| Compound | Method | Remark | Magnetization M [μB per atom] | experiment |
|---|---|---|---|---|
| L12 Pt$_{3}$Fe | r2SCAN | not the ground state | 1.19 | Pt3Fe (disordered fcc, Fm-3m): saturation moment per atom 1 μB (disordered by cold working, low temperature) |